First-principles data

crystal	functional	remark	200 °C forward rate constant, log10(k/s⁻¹)	300 °C forward rate constant, log10(k/s⁻¹)	400 °C forward rate constant, log10(k/s⁻¹)	log10 of the reverse reaction rate per site in s⁻¹ at unit coverages and 300 °C
AlH(CH3)2Br(ads) → Al(CH3)2Br(ads) + H(ads) on Al-terminated Al3Ta(110)	harmonic transition-state theory on r2SCAN+rVV10//rev-vdW-DF2	the same calculation in rev-vdW-DF2 missed its lab check on barriers	9.5	9.9	10.1	9.7